Calculated properties

SiH2CH3* → CH3* + SiH2* on Si-terminated NiSi2(111) by rev-vdW-DF2 (remark: this method missed its lab check) -> activation barrier from the adsorbed reactant 1.31 eV
elementary step WHO2Cl* + * → WO2Cl* + H* on W(110) by optB88-vdW//rev-vdW-DF2 (remark: the same calculation in rev-vdW-DF2 missed its lab check) -> activation barrier from the adsorbed reactant 0.06 eV
the reaction AlH2(Cp)* → AlH(Cp)* + H* on Al-terminated RuAl(100) by rev-vdW-DF2 (remark: this method missed its lab check; the saddle has no imaginary mode on a rigid slab) -> activation barrier from the adsorbed reactant 0.99 eV, energy of the transition state relative to the gas-phase reactant -1.49 eV
reaction HF* → F* + H* on Ni/Si-terminated NiSi(010) (axes b < a < c) by r2SCAN+rVV10//rev-vdW-DF2 (remark: the same calculation in rev-vdW-DF2 missed its lab check; the saddle is mainly another motion than the bond's breaking) -> activation barrier from the adsorbed reactant 0.05 eV, energy of the transition state relative to the gas-phase reactant -0.23 eV